## hydroxylated α-Al₂O₃(0001) surface (15.3 bridging OH nm⁻²), reaction O-H* + Co(iPr-amd)2 → O-Co(iPr-amd)* + HiPr-amd (first ligand exchange; iPr-amd = N,N'-diisopropylacetamidinato), 1.37 nm² supercell
r²SCAN+rVV10 results
length of the new Co-O bond in the product: 1.91 Å